First-principles data

Compound, System, Functional, Remark, Result
aqueous-phase rupture of the Si–O linkage by H3PO4 in aluminum silicate modeled as the cluster SiF3-OAl(OH)2(H2O), "associative pathway, 3 additional explicit waters, etchant concentration 1 mol/L", ωB97M-V/SMD//B3LYP-D4, "this method missed its lab check; includes the metal's uptake of water; the metal may hold too few waters; forms with a further bridge, which can be much lower, were left out", "Int3 adduct free energy vs. free reactants (25 °C) -25.0 kJ/mol; fourth transition-state free energy with respect to infinitely separated reactants (hydrogen transfer, 25 °C) 1.3 kJ/mol; Gibbs free energy of the fourth intermediate (adduct) relative to the separated reactants at 25 °C -25.8 kJ/mol; Gibbs energy of the fifth transition state relative to the separated reactants, Si-O breaks and H transfer, 25 °C 8.9 kJ/mol; product-complex free energy at 25 °C, referenced to the free reactants -18.6 kJ/mol"
HF-mediated Si–N bond cleavage in the Si(NH2)2(OH)-NHSiH3 cluster model of SiN_x in water, "associative pathway, 4 additional explicit waters, etchant concentration 1 mol/L", PBE0-D3(BJ)/SMD//B3LYP-D4, this method missed its lab check, "Int3 adduct free energy vs. free reactants (25 °C) -9.7 kJ/mol; free energy of the Si–N bond-breaking transition state TS4 relative to the isolated reactants at 25 °C -0.4 kJ/mol; product-complex free energy at 25 °C, referenced to the free reactants -64.3 kJ/mol"
oxidation of the Al–P bond in the AlP cluster model Al(OH)2(H2O)-PH2 by H2O2 in aqueous solution, "microsolvated by 3 additional H2O, c(etchant) = 1 mol/L, oxidation in multiple steps", r²SCAN-D4/SMD//B3LYP-D4, this method missed its lab check; includes the metal's uptake of water; the metal may hold too few waters, "IM3 free energy (ΔG) measured from the separate reactants at 25 °C with a new group other than water attached to the metal before bond cleavage -55.5 kJ/mol; Gibbs energy of the fourth transition state relative to the separated reactants (P-O forms, Al-P breaks, O-O breaks and H transfer, 25 °C) -29.6 kJ/mol; product-complex free energy at 25 °C, referenced to the free reactants -428.5 kJ/mol"
neutral Si–N hydrolysis of SiF3-N(SiH3)2 (Si3N4 cluster model) in water, "2 additional explicit water molecules, pure water, associative mechanism", DLPNO-CCSD(T)/CBS//B3LYP-D4 plus ωB97M-V/SMD solvation, this method missed its lab check, "Int3 adduct free energy vs. free reactants (25 °C) 29.8 kJ/mol; Gibbs free energy change at 25 °C from the separated reactants to transition state 4 (in which 2 H transfers occur) 55.3 kJ/mol; Gibbs free energy of the fourth intermediate (adduct) relative to the separated reactants at 25 °C 16.1 kJ/mol; ΔG of TS5 (Si–N cleavage) vs. separated reactants at 25 °C 19.8 kJ/mol; product-complex free energy at 25 °C, referenced to the free reactants -7.8 kJ/mol"
the aqueous cleavage of the Ge-N bond of Ge(OH)3-NHGeH3 (a cluster model of germanium oxynitride) by H2O2 (keeping its O-O bond), "3 further explicit waters, etchant at 1 mol/L, associative path", ωB97M-V/C-PCM//B3LYP-D4, this method missed its lab check, "Int3 adduct free energy vs. free reactants (25 °C) -6.3 kJ/mol; free energy of the Ge–N bond-breaking transition state TS4 relative to the isolated reactants at 25 °C 29.7 kJ/mol; product-complex free energy at 25 °C, referenced to the free reactants 4.8 kJ/mol"
water attack on cluster-modeled SiO2 (Si(OSiH3)F2-OSiH3) with Si-O bond rupture in aqueous solution, "4 additional explicit water molecules, pure water, associative mechanism", ωB97M-V/C-PCM//B3LYP-D4, this method missed its lab check, "Int3 adduct free energy vs. free reactants (25 °C) 50.5 kJ/mol; free energy of the Si–O bond-breaking transition state TS4 relative to the isolated reactants at 25 °C 49.3 kJ/mol; product-complex free energy at 25 °C, referenced to the free reactants 37.9 kJ/mol"
"aqueous Ti(OH)F2-OTi(OH)3 + H3PO4 reaction (Ti–O cleavage, TiO2 cluster model)", "1 M etchant, 3 more waters treated explicitly, bond from the metal to the incoming group forms first", ωB97M-V/SMD//B3LYP-D4, "this method missed its lab check; includes the metal's uptake of water; the metal may hold too few waters; forms with a further bridge, which can be much lower, were left out", "IM3 free energy (ΔG) measured from the separate reactants at 25 °C with a new group other than water attached to the metal before bond cleavage -45.0 kJ/mol; free energy of the Ti–O bond-breaking transition state TS4 relative to the isolated reactants at 25 °C -9.3 kJ/mol; product-complex free energy at 25 °C, referenced to the free reactants -28.0 kJ/mol"